Simulation summary

| crystal | system | functional | remark | binding energy (positive if bound) relative to interstitial F 5.1 Å into the amorphous Al2O3 (Fermi level at the CBM of amorphous Al2O3) [eV] |
|---|---|---|---|---|
| oxygen vacancy with incorporated fluorine near the interface between amorphous Al2O3 and the amorphous SiO2 beneath it | at a depth of 0.5 Å in amorphous Al2O3 from interface 2 | HSE06 | one site in one model; not checked against measurements | -0.48 |